barium iron iridium oxide Ba3Fe2IrO9 (space group P63mc, no. 186) by r2SCAN+U => compression modulus 126 GPa
La-Al-Sn compound La2AlSn2 (space group C2/m, no. 12) by DFT (r2SCAN) => compression modulus 55 GPa
SbF3 (space group Pnma, no. 62) by r2SCAN+rVV10 => compression modulus 22 GPa
Ti2Pt2InBi (space group I-42d) by DFT (r2SCAN) => compression modulus 135 GPa
Sr-Rh-Pd compound Sr6RhPd (space group C2/m, no. 12) by r2SCAN+rVV10 => compression modulus 18 GPa
copper manganese iron sulfide CuMnFeS4 (space group P4122, no. 91) by DFT (r2SCAN) => compression modulus 87 GPa
Ca-In compound Ca3In (space group P63/mmc, no. 194) by DFT (r2SCAN) => compression modulus 28 GPa
Nd2O2(O2) (space group C2/m, no. 12) by DFT (r2SCAN) => compression modulus 142 GPa